Computed values

orthorhombic GeSe was studied in r²SCAN+rVV10, where its magnetization M equals 0.00 μ_B/atom.
Within r²SCAN+rVV10, for its lowest face, orthorhombic AlSr₂Ge₃ (space group Pnma) is found to have a γs of 0.79 J m-2 and a work function Φ of 3.16 eV.